Simulation summary

diamond cubic Si, Si_i defect, most stable configuration of each charge state by HSE06 (remark: a charge isn't stable at this strain) -> thermodynamic transition level 0/-1 above the valence band edge for -2% biaxial strain on (001), in the most stable defect orientation 0.934 eV, thermodynamic transition level 0/-1 above the valence band edge for +2% biaxial strain on (001), in the most stable defect orientation 0.915 eV, defect level E(0/-1) − Ev in the most stable orientation, uniaxially stressed along [110] to +1% strain 1.066 eV